Calculated properties

Calculations on ordered LiI0.25Cl0.75 in Pmn21 with HSE06 yield a calculated least direct gap of 6.15 eV, a calculated band gap with spin-orbit coupling of 5.90 eV and a calculated least direct gap with spin-orbit coupling of 5.90 eV. Calculations on KO8P2Ru in P-1 with r2SCAN yield an electron effective mass of 5.00 electron masses.